With RPBE//rev-vdW-DF2, we obtain for Ti(CH₃CH(CH₂)CH₃)F₃(ad) → Ti(CH₃C(CH₂)CH₃)F₃(ad) + H(ad) (Al₃Ti(110) slab, Al termination) (remark: this method puts whole depositions too far uphill) a ΔE of reaction with adsorbates at infinite separation of 0.76 eV.
With transition-state theory with Eckart tunneling on PW6B95-D3(BJ)//ωB97X-D3(BJ), we obtain for the gas-phase oxidative addition Ru(C2H5)Cp(CO) + CH4 → RuH(C2H5)(CH3)Cp(CO) (remark: the same calculation in ωB97M-V missed its lab check on rates; a lower saddle may exist; may be far slower at low pressure) a log10 of the high-pressure-limit rate constant (cm³ molecule⁻¹ s⁻¹) at 100 °C of -25.0, a log10 of the high-pressure-limit rate constant (cm³ molecule⁻¹ s⁻¹) at 200 °C of -22.5, a log10 of the high-pressure-limit rate constant (cm³ molecule⁻¹ s⁻¹) at 300 °C of -20.8 and a log10 of the high-pressure-limit rate constant (cm³ molecule⁻¹ s⁻¹) at 400 °C of -19.6.
With PBEsol, we obtain for tetragonal (P42/nmc) HfO2 with Si on 12.5% of the cation sites, with the dopants filling adjacent cation planes in turn, normal to the polar phase's b axis (stress-free, Hf28Si4O64 cell) (remark: not checked against measurements) an orientationally averaged ε∞ of 5.02.
Calculations on an O atom (bonded to 2 In, 1 Ga and 1 Zn; 3.79 Å from the defect) at interstitial H (charge -1; as a hydroxyl; nearest metals Ga at 2.4 Å, Zn at 2.5 Å, Zn at 2.5 Å, In at 2.6 Å and In at 3.1 Å) in amorphous InGaZnO₄ with a low mass density of 5.24 g cm⁻³ with HSE06 on r²SCAN geometries (remark: such values missed their lab check; a learned potential made the glass; metals trap two of the electrons, and in HSE06 such forms are almost never as stable as charge +1; includes a lasting rearrangement of the glass) yield a ¹⁷O quadrupolar coupling constant C_Q of 3.16 MHz.
Calculations on dicobalt hexacarbonyl tert-butylacetylene adsorbed on α-cristobalite SiO2(101) with 4.9 single silanols per nm² (coverage 0.61 per nm², intact) with ωB97M-V//r²SCAN+rVV10 (remark: the same calculation in r2SCAN+rVV10 missed its lab check) yield a binding energy to the surface (negative if bound) of -0.88 eV.
Calculations on gaseous SeH(OtBu) with PBE0-D3(BJ) yield an electric dipole moment of 1.58 D, a HOMO level of -6.59 eV, a theoretical HOMO-LUMO separation of 5.62 eV, a vibrational zero-point energy of 350.0 kJ/mol, a molar entropy under standard conditions of pressure, 298 K of 377 J/(mol K) and a harmonic wavenumber of the strongest infrared band of 1209 1/cm.
With transition-state theory on r²SCAN+rVV10, we obtain for the reaction O-[C4H12NSi]* + MoO2Cl2 → O-MoOCl2(O[C4H12NSi])* at a full inhibitor layer of bis(dimethylamino)dimethylsilane (bound by SiMe2(NMe2)2 + H* → SiC4H12N* + C2H7N; 2.0 per nm²) on amorphous TiO₂ with 4.1 OH per 100 Å² of surface (1.46 nm² cell, gas at 10 Pa) (remark: not checked against measurements; one patch of a glass that a learned potential made; the product can fall back, so it assumes a further step that takes 1 s; with estimated vibrations) a log10 of the site-normalized net reaction rate in s⁻¹ at 250 °C, with competing channels neglected of -4.2, a log10 of the site-normalized net reaction rate in s⁻¹ at 400 °C, with competing channels neglected of -6.5 and a log10 of the site-normalized net reaction rate in s⁻¹ at 550 °C, with competing channels neglected of -7.9.
Calculations on a C dangling bond (backed by three Si) near the interface of SiO2 on 4H-SiC(11-20) (0.9 Å into the 4H-SiC from interface 1) with HSE06 (remark: one site in one model; this method failed its lab check) yield a thermodynamic charge-state transition energy (0/-1) measured from the valence band top of 4H-SiC of 1.88 eV.